First-principles data

tetragonal ZrWTe8 (space group P422), biaxially strained by +3.6% in the (001) plane by PBEsol => volume 30 Å³ per atom